crystal; symmetry; case; theory; result
ordered W0.5Mo0.5N; P3m1, trigonal; -2% biaxial strain in the (10-10) plane; PET-MAD-S 1.6 (machine-learned potential); "total energy per atom referenced to zero strain 12.68 meV/atom; average of the two in-plane principal stresses (tension taken as positive) -8.047 GPa"
Ta6ZrC7; R-3m, rhombohedral; +1.5% biaxial strain in the (0001) plane; PET-OMat-S (machine-learned potential); "total energy per atom referenced to zero strain 8.332 meV/atom; average of the two in-plane principal stresses (tension taken as positive) 7.714 GPa"
TiZr2Ba3O9; P4/mmm, tetragonal; +1% uniaxial strain along [110], other dimensions held; MACE-MPA-0 (machine-learned potential); "total energy per atom referenced to zero strain 1.226 meV/atom; stress along the uniaxial loading direction (positive for tension) 2.651 GPa"
ordered CdS0.6Se0.4; R3m, rhombohedral; +2% biaxial strain in the (0001) plane, other dimensions held; PET-OMAD-S+D3(BJ) (machine-learned potential); "total energy per atom referenced to zero strain 8.318 meV/atom; average of the two in-plane principal stresses (tension taken as positive) 2.519 GPa"
ordered W0.5Mo0.5O3; Pmm2, orthorhombic; +1% biaxial strain in the (010) plane; PBE; "total energy per atom referenced to zero strain 2.369 meV/atom; average of the two in-plane principal stresses (tension taken as positive) 2.895 GPa"
TaNbC; P3m1; +3% biaxial strain in the (10-10) plane; PBEsol; "total energy per atom referenced to zero strain 32.30 meV/atom; average of the two in-plane principal stresses (tension taken as positive) 12.06 GPa"
ordered In0.25Ga0.75P; R3m, rhombohedral; +0.8% biaxial strain in the (11-20) plane; GFN1-xTB (tight binding); "total energy per atom referenced to zero strain 1.307 meV/atom; average of the two in-plane principal stresses (tension taken as positive) 1.123 GPa"
Hf3Nb3Al2C4; P-3m1; +1.5% uniaxial strain along [0001]; PET-MAD-S 1.6 (machine-learned potential); "total energy per atom referenced to zero strain 1.654 meV/atom; stress along the uniaxial loading direction (positive for tension) 2.666 GPa"